Computed values

Calculations on ThCd3 in P63/mmc with r²SCAN yield a color coordinate L* of 83, a color coordinate a* of -4, a colour coordinate b* of 14 and a CIELAB chroma C* of 14.